DFT results

MgO, pair made of Mg-site Na and O-site N, most favourable atomic arrangement for each defect charge by DFT-HSE06 (remark: the supercell may bias an open shell's anisotropy; not checked against measurements) -> (dE_f/dε_∥)_min over orientations, (001) biaxial strain, tension positive, q = +3, E_F = E_VBM -414 meV/%, (dE_f/dε_∥)_max over orientations, (001) biaxial strain, tension positive, q = +3, E_F = E_VBM -297 meV/%, dE_f/dε for uniaxial stress ∥ [110] (ε > 0 in tension, q = +3, E_F = E_VBM, min. over orientations) -242 meV/%, max. dE_f/dε over orientations (uniaxial stress ∥ [110], tensile ε > 0, q = +3, E_F = E_VBM) -106 meV/%
shorted capacitor of polar (Pca21) Hf0.5Zr0.5O2 (001) on Ti-ended TiN(111) and under Pd(111), 8 cation planes thick, ordered alloy, rock-salt TiN and fcc Pd strained to fit the film, abrupt single-domain model, polarization counted from cubic fluorite, polarized away from the top interface, planes counted from the interface that the polarization points away from by r²SCAN+rVV10 (remark: not checked against measurements; the top electrode is strained by up to 5.4%; the film became distorted at an interface) -> out-of-plane polar shift between the cation and anion sublattices at cation layer 2 0.19 Å, out-of-plane polar shift between the cation and anion sublattices at cation layer 3 0.21 Å, out-of-plane polar shift between the cation and anion sublattices at cation layer 4 0.21 Å, out-of-plane polar shift between the cation and anion sublattices at cation layer 5 0.20 Å, out-of-plane polar shift between the cation and anion sublattices at cation layer 6 0.21 Å, out-of-plane polar shift between the cation and anion sublattices at cation layer 7 0.13 Å